Simulation summary

B2GP-PLYP-D3(BJ)//ωB97X-D3(BJ) predicts that the gas-phase dissociative electron attachment e⁻ + norbornadiene → C7H7 (SMILES C1=CC2C=C[C]1C2) + H⁻ (parent molecule: bicyclo[2.2.1]hepta-2,5-diene) (remark: not checked against measurements) has a thermochemical threshold energy at 0 K of 4.07 eV.
CCSD(T)//ωB97X-D3(BJ) gives the gas-phase dissociative electron attachment e⁻ + GeMe2Br → GeMeBr⁻ + CH3 (remark: not checked against measurements) a thermochemical threshold energy at 0 K of 0.57 eV.
PBE0-D3(BJ)//ωB97X-D3(BJ) gives the gas-phase dissociative ionization e⁻ + SH(OiPr) → SH⁺ + OiPr + 2 e⁻ (remark: not checked against measurements) a thermochemical threshold energy at 0 K of 12.84 eV.
PBE0-D3(BJ)//ωB97X-D3(BJ) gives the gas-phase dissociative electron attachment e⁻ + RhMe2 → RhMe + CH3⁻ (remark: not checked against measurements; a ground state's spin is unsure) a thermochemical threshold energy at 0 K of 2.39 eV.
ωB97M-V//ωB97X-D3(BJ) gives dissociative electron attachment to gas-phase ZrF(OH)$_3$ yielding Zr(OH)$_3$⁻ + F (remark: not checked against measurements) a thermochemical threshold energy at 0 K of 6.47 eV.
r²SCAN-D4//ωB97X-D3(BJ) predicts that the gas-phase dissociative ionization e⁻ + SiMe2(tBu) → SiMe2⁺ + tBu + 2 e⁻ (remark: not checked against measurements) has a thermochemical threshold energy at 0 K of 9.78 eV.
B2GP-PLYP-D3(BJ)//ωB97X-D3(BJ) gives the gas-phase dissociative ionization e⁻ + CrO2H(OiPr) → CrO2(OiPr) + H⁺ + 2 e⁻ (remark: not checked against measurements; the double hybrid and the other functionals disagree; spin-contaminated) a thermochemical threshold energy at 0 K of 18.30 eV.
ωB97M-V//ωB97X-D3(BJ) gives the gas-phase ion-pair formation e⁻ + Sn(NMe2)3 → Sn(NMe2)2⁺ + NMe2⁻ + e⁻ (remark: not checked against measurements) a thermochemical threshold energy at 0 K of 7.43 eV.